Computed values

formula, symmetry, case, theory, remark, density of states within about 0.4 eV of the Fermi level [states/eV per atom]
ThCr2Si2-type As₂BaRu₂, -, "Sb at the As position, 1/10 substitution", DFT-PBEsol, -, 0.413
hexagonal Al₅Mo, "P6₃22, No. 182", -, DFT-PBE, -, 0.210
rhombohedral AsIn₄PSb₂, "R3m, No. 160", "Si at the In position (next to 3 P and 1 Sb), 25% Si doping, -0.5% biaxial strain in the (0001) plane", DFT-r2SCAN, doubtful, 0.181
monoclinic Al₂RhRu, "Pm, No. 6", "neutral vacant Ru site (site 1 of 3), supercell of 24 atoms", DFT-PBE, doubtful, 0.305